With PBEsol, we obtain for V10NiPt [P-1] a density of states within about 0.4 eV of the Fermi energy of 0.981 states/eV per atom, a shear modulus (VRH average) of 75.82 GPa, a Hill-averaged Young's modulus of 203.7 GPa, a frequency of the highest optical mode at Γ in the computed cell of 334.2 cm^-1, a Voigt-Reuss-Hill Poisson ratio ν_VRH of 0.343 and a longitudinal wave speed cL in a polycrystal of 6.216 km/s.